Simulation summary

r²SCAN run on IrCo2Pd2 (P4/n) finished: net moment = 1.1 μB/atom
PBEsol run on V2Mn4GeSi (I4mm) finished: net moment = 0.2 μB/atom